Calculated properties

## Mg6SeTe5 (Cmmm)
SCAN results
computed VBM–CBM gap: 0.99 eV

## CsCl-type NiMn
DFT-PBE results
mass per unit volume: 7.602 g/cm^3
mean NN distance: 2.526 Å
a: 2.917 Å
mean Mn-site bond distance (CN = 12): 2.657 Å
experiment: a = 2.97 Å (β, cubic, powder, precipitate isolated from aged Fe-Ni-Mn martensite, X-ray diffraction)